First-principles data

| compound | symmetry | theory | remark | K/G | v$_l$ [km/s] | shear-wave speed c$_s$ [km/s] | average sound speed v$_{avg}$ [km/s] | characteristic Debye temperature Θ [K] | minimal lattice thermal conductivity (k$_{min}$) [W m-1 K-1] |
|---|---|---|---|---|---|---|---|---|---|
| Mn-Fe-Al compound Mn$_3$FeAl$_4$ | P4/mmm | DFT (r2SCAN) | metallic, and in good metals electrons carry most of the heat | 1.54 | 6.25 | 3.69 | 4.09 | 510 | 1.3 |
| La2Zn4Ga3Al | P-4m2 | DFT (r2SCAN) | metallic, and in good metals electrons carry most of the heat | 1.57 | 4.73 | 2.78 | 3.08 | 341 | 0.79 |
| Sc$_2$Ni$_6$C (scandium nickel carbide) | P4/mmm | DFT (r2SCAN) | metallic, and in good metals electrons carry most of the heat | 3.43 | 5.84 | 2.68 | 3.02 | 395 | 1.2 |
| HfTe$_2$ (hafnium ditelluride) | P6$_3$mc | r²SCAN+rVV10 | - | 1.59 | 2.56 | 1.50 | 1.66 | 157 | 0.31 |
| V-Ni-Au compound V$_6$NiAu | Pm$\bar{3}$ | DFT (r2SCAN) | metallic, and in good metals electrons carry most of the heat | 1.87 | 5.92 | 3.31 | 3.69 | 460 | 1.2 |
| Sr2Pb2CuFeO6 | Pnc2 | r²SCAN+U | - | 2.40 | 4.26 | 2.21 | 2.47 | 295 | 0.77 |
| Y-Au-Ga compound Y$_2$Au$_3$Ga | Pmm2 | DFT (r2SCAN) | metallic, and in good metals electrons carry most of the heat | 2.95 | 3.61 | 1.75 | 1.96 | 211 | 0.52 |
| Y-Mg-Ir-Zn compound Y$_3$Mg$_3$Ir$_2$Zn | P$\bar{6}$2m | DFT (r2SCAN) | metallic, and in good metals electrons carry most of the heat | 2.47 | 4.31 | 2.21 | 2.48 | 267 | 0.64 |
| CuTi$_3$S$_6$ (copper titanium sulfide) | R$\bar{3}$ | DFT (r2SCAN) | metallic, and in good metals electrons carry most of the heat | 1.74 | 5.71 | 3.26 | 3.62 | 414 | 1.0 |
| CuSc$_5$S$_4$ (copper scandium sulfide) | C2/m | DFT (r2SCAN) | metallic, and in good metals electrons carry most of the heat | 1.68 | 6.72 | 3.87 | 4.30 | 489 | 1.2 |
| Tm$_4$(Te$_4$O$_{10}$)(SO$_4$)$_4$ | P$\bar{1}$ | DFT (r2SCAN) | - | 1.09 | 3.51 | 2.26 | 2.48 | 301 | 0.75 |
| La3MnGa5O14 | P321 | r²SCAN+U | - | 2.87 | 6.04 | 2.95 | 3.31 | 420 | 1.2 |